r²SCAN predicts that BaO8P2Se (C2/m, monoclinic) has a shear modulus (Hill average) of 40.30 GPa, a Young's modulus (Hill average) of 100.7 GPa, a Poisson's ratio (Hill average) of 0.249, a longitudinal speed of sound in a polycrystal of 5.449 km/s, a transverse speed of sound in a polycrystal of 3.150 km/s and an elastic Debye temperature of 433.6 K.